Computed values

Crystal	Case	Functional	Remark	Result
reaction Ni(Me-amd)2* → Ni(CH3NC(CH3)NCH2)(Me-amd)* + H* on Ni/Si-terminated NiSi(111) precovered with 1.3 Me-amd per nm²	1.54 nm² cell, Me-amd: N,N'-dimethylacetamidinate	harmonic transition-state theory on RPBE//rev-vdW-DF2	may be too fast, as any rise to the separated fragments isn't counted	log10 of the forward rate constant in s⁻¹ at 200 °C 4.4; log10 of the forward rate constant in s⁻¹ at 300 °C 5.9; log10 of the forward rate constant in s⁻¹ at 400 °C 7.0; log10 of the reactive sticking coefficient at 300 °C, neglecting site blocking by the layer -8.1
clean AlN(101̄0) surface	ordered monolayer of the carboxylic acid C5H10O2 (R-COOH → RCOO* + H*, R = butyl, H* on a surface anion)	optB88-vdW on rev-vdW-DF2 geometries	this kind of calculation missed its lab check	surface density that minimises the energy per adsorbed molecule (2.59, 3.24 and 4.32 compared) 3.24 molecules/nm²